r²SCAN+rVV10 run on LiAsTeO6 (space group P312), (0001) surface finished: ionization potential (semilocal DFT) = 7.82 eV, electron affinity Eea calculated with a semilocal XC functional = 4.34 eV